Calculated properties

| compound | symmetry | case | functional | remark | result |
|---|---|---|---|---|---|
| 4H-SiC | P6$_3$mc | scandium on the silicon site paired with chlorine on the carbon site, 4H polytype, charge -1, spin 1/2, on the hexagonal site of C and the quasi-cubic site of Si, about C1 symmetry, nucleus: Cl with 2 Si at 2.14 to 2.38 Å and 1 Sc at 2.33 Å, part of the defect, 2.38 Å from the atom with the most spin | hybrid DFT (HSE06) | the isotropic part lacks core polarization; in a test radical the isotropic part was over 25% off the all-electron value | ³⁵Cl principal hyperfine coupling constant of smallest magnitude 42.4 MHz; intermediate-magnitude principal value of the ³⁵Cl hyperfine tensor 44.3 MHz; chlorine-35 hyperfine interaction principal value of greatest magnitude 51.0 MHz |
| fluorinated m-HfO$_2$(-111) slab with 18.3 F atoms per nm² of surface | - | surface Hf atom (bonded to 4 F and 4 O; 2.2 Å below the adsorbate-free surface's top heavy atom; one of 2 alike) beside intact adsorbed CoCp(CO)2, 0.76 nm⁻² coverage | r²SCAN ΔSCF on r²SCAN+rVV10 geometries | its lab check passed, but had no case like this; the surface is metastable, as it has a lower form; a bond of the surface opens; less sure for a transition metal in a compound | Hf 4f7/2 XPS shift due to initial-state effects, measured from the substrate's own peak 0.60 eV |
| initially bare GaAs(110), after adsorbing 8.9 HCl per nm² | - | 1.35 nm² cell | r²SCAN+rVV10 | a rebuilt layer, which a real surface needn't reach | ⟨q$_{Bader}$⟩ before modification, surface As sites taking up 1 added H -0.73 e; ⟨q$_{Bader}$⟩ after modification, surface As coordinated by 1 added H -0.30 e; average initial length of the As–Ga back bonds left unbroken by the modification, for surface As atoms that bond to 1 added H 2.449 Å; d$_{bb}$(As–Ga), mean over intact back bonds, after modification, surface As bonded to 1 added H 2.441 Å |
| interstitial F near the a-HfO$_2$/a-InGaZn$_4$O$_7$ interface | - | on the a-InGaZn$_4$O$_7$ side, 0.4 Å from interface 2, bonds to Hf: 2 at charge +1, 1 at charge -1 | DFT (r2SCAN) | one site in one model; a metastable level in HSE06; the glass itself may hold the carrier; includes a wider rearrangement of the stack; the defect moves or rebonds away from this site; not converged with the cell's size; its depth differs with its charge; the same calculation in HSE06 missed its lab check | E(0/-1) − E$_V$, with E$_V$ of amorphous InGaZn$_4$O$_7$ 0.24 eV |
| thermal ALD of TiSi on Si-terminated TiSi(210) (axes b < c < a) from Ti(N(CH3)2)3Cp, then SiH2I2 | - | doses: 10 Pa for 2 s then 100 Pa for 10 s, with 5 s purges | a mean-field microkinetic model on rev-vdW-DF2 (worse than guessing on published processes) | this model missed its lab check; the model has no sink for the precursor's carbon, so any that stays limits growth; some by-products' volatility is assumed; no growth of TiSi, with solid SiC favoured; that may be false, as this functional puts deposition too far uphill; the cycles swing, perhaps falsely, and their mean is taken | net Si GPC at 400 °C 0.030 atoms/nm²; net Ti GPC at 400 °C 0.015 atoms/nm² |
| Si | Fd-3m | Pt interstitial at the perfect 60° dislocation, Burgers vector 1/2⟨110⟩, line along ⟨110⟩, glide plane (111), core structure: glide set, with a 5/7 ring and its core atoms paired along the line, one defect per 15.4 Å of line | HSE06 on r²SCAN geometries | not checked against measurements | ground-state charge of the core-segregated defect with E$_F$ at the middle of the band gap 0.00 e; ground-state charge of the defect in bulk material away from the dislocation, E$_F$ at the middle of the band gap 0.00 e |
| the gas-phase protolysis GeCl3F + HF → GeCl2F2 + HCl | - | - | CCSD(T)//ωB97X-D3(BJ) | - | ΔH of reaction at 298 K 3.5 kJ/mol |
| α-cristobalite SiO2(101) with 4.9 single silanols per nm² | - | band of the Hf-N stretch of N bonded to two C and Hf (mixed with the rock of CH3 bonded to N; symmetric N-C stretch of CH3 bonded to N; the higher in wavenumber of 2 such; 2 modes per cell) at the reacting site after the step Al-O-H* + Hf(NMe2)4 → Al-O-Hf(NMe2)3* + HNMe2 (earlier: AlMe3 monomer binds at O-H and loses Me as CH4, then H2O replaces the grafted group's Me with OH, releasing CH4 (twice)), 1.6 nm² cell | r²SCAN+rVV10 | such values missed their lab check in r2SCAN+rVV10; the product may have lower forms | harmonic freq. (intensity-weighted avg.) 539 cm⁻¹; harmonic frequency of the deuterated isotopologue (D replacing H) 478 cm⁻¹ |
| monoclinic P21/c HfO$_2$ co-doped with La (6.25%) and V (6.25%) on the cation sublattice | - | zero external stress, random alloy modelled by one Hf$_{28}$La$_2$V$_2$O$_{64}$ SQS | DFT (r2SCAN) | not checked against measurements | mean optical dielectric constant 4.73 |
| zircon-type HfSiO$_4$ | - | cerium on the hafnium site | DFT (r2SCAN) | this charge state isn't settled | d$_{min}$(Ce–O), q = +1 2.20 Å; cerium displacement from the lattice site in the +1 charge state 0.04 Å |
| an adatom of Si on free-standing monolayer WSi2N4 | - | - | dielectric-dependent range-separated hybrid r²SCAN | - | stable charge state at midgap Fermi level 0.00 e; q$_{max}$ (stable charge states) 1 e; lowest stable charge state -1 e |
| bare Ru(0001) | - | loss peak (mostly the umbrella of CH3 bonded to Ru and Si) in the infrared difference spectrum (after less before, reacting groups only, field normal to the surface, 20 cm-1 line width) of the step Cl* + SiMe3* → SiMe3Cl (earlier: SiMe3Cl dissociates at its bond to Cl), 1.0 nm² cell | r²SCAN+rVV10 | not checked against measurements; the product may have lower forms | IR intensity loss per cell (equivalent single line of the same peak height) 2.4 km/mol |